At the SevenNet-0 (machine-learned potential) level, CuCdOS (P4/nmm) (-1.5% biaxial strain in the (100) plane) shows a volume per atom of 16 Å³ per atom.